With r2SCAN+rVV10, we obtain for cubic Pd3Bi2S2 (I2_13, No. 199) a density of 9.20 g/cm³, an energy above competing phases of 1 meV/atom, a cohesive energy of 3.91 eV/atom and a states at Fermi level of 0.21 per eV per atom. Calculations on monoclinic Sr2PtAs2 (C2/m, No. 12) with r2SCAN meta-GGA yield a density of 6.68 g/cm³, an energy above competing phases of 46 meV/atom, a cohesive energy of 4.17 eV/atom and a states at Fermi level of 0.34 per eV per atom. Calculations on KYP4O12 (C2/c) with r2SCAN+rVV10 yield a density of 3.24 g/cm³, an energy above competing phases of -20 meV/atom and a cohesive energy of 5.69 eV/atom. Calculations on Sm-type metallic lithium with rev-vdW-DF2 yield a density of 0.57 g/cm³, an energy above competing phases of -1 meV/atom and a states at Fermi level of 0.51 per eV per atom. In the lab, Li (bcc, Im-3m) shows a density of 0.53 g/cm³ (298 K). Calculations on BaSc2Se4 (Fd-3m) with r2SCAN meta-GGA yield a density of 4.22 g/cm³, an energy above competing phases of 193 meV/atom and a cohesive energy of 4.82 eV/atom. Calculations on monoclinic Nd4Cu2O7 (C2/m, No. 12) with r2SCAN+U yield a density of 7.03 g/cm³ and an energy above competing phases of 24 meV/atom. Calculations on TiMo3 (Immm) with r2SCAN meta-GGA yield a density of 8.93 g/cm³, an energy above competing phases of 7 meV/atom, a cohesive energy of 5.53 eV/atom and a states at Fermi level of 0.63 per eV per atom. Calculations on wolframite indium orthotantalate (P2/c, No. 13) with r2SCAN meta-GGA yield a density of 8.23 g/cm³, an energy above competing phases of -58 meV/atom and a cohesive energy of 6.25 eV/atom. With r2SCAN+U, we obtain for orthorhombic ferrous dititanate (FeTi2O5) (Cmcm, No. 63) a density of 4.14 g/cm³ and an energy above competing phases of 2 meV/atom. Calculations on trigonal Pb2Bi2Te5 (P-3m1, No. 164) with r2SCAN+rVV10 yield a density of 7.70 g/cm³, an energy above competing phases of 68 meV/atom, a cohesive energy of 2.95 eV/atom and a states at Fermi level of 0.07 per eV per atom. Experimentally, Pb2Bi2Te5 (Pb2Bi2Se5 type, P-3m1) has a density of 8.1 g/cm³ (film, from lattice parameters, electron diffraction). Calculations on orthorhombic YMgGa3 (Cmcm, No. 63) with r2SCAN meta-GGA yield a density of 5.20 g/cm³, an energy above competing phases of 6 meV/atom, a cohesive energy of 3.40 eV/atom and a states at Fermi level of 0.37 per eV per atom. With r2SCAN+U, we obtain for triclinic Fe5(PO4)4 (P-1, No. 2) a density of 3.81 g/cm³ and an energy above competing phases of 44 meV/atom.